InNbO<sub>4</sub> (space group P2<sub>1</sub>2<sub>1</sub>2) was studied in DFT-r2SCAN, where its ΔH<sub>f</sub> equals -2.42 eV/atom. Nb2MoRu (space group Fm-3m) was studied in DFT-r2SCAN, where its cell volume per atom equals 16.2 Å³ per atom. Within BEEF-vdW, Ag<sub>5</sub>In (space group R32) is found to have a ΔH<sub>f</sub> of -0.02 eV/atom. BSiPN4 (space group R3) was studied in DFT-PBEsol (remark: without LO-TO splitting), where its highest phonon wavenumber at q = 0 (without LO–TO splitting) equals 1366 cm-1. Within DFT-r2SCAN, In<sub>2</sub>AlGaS<sub>4</sub> (space group P1) (on the lattice of In2AlGaSe4) (remark: without LO-TO splitting) is found to have a highest phonon wavenumber at q = 0 (without LO–TO splitting) of 443 cm-1. Within DFT-HSE06, MgSc<sub>2</sub>HfO<sub>6</sub> (space group R3) is found to have a calculated minimum vertical band gap of 6.461 eV. Within r2SCAN+D3(BJ), H2InBr5 (space group P1) is found to have a cell volume per atom of 28.6 Å³ per atom. Within DFT-r2SCAN, Cd4HgS4Te (space group Imm2) (+2% biaxial strain in the (001) plane) is found to have a min. optical phonon freq. at Γ (imag. as negative) of 29.04 cm-1.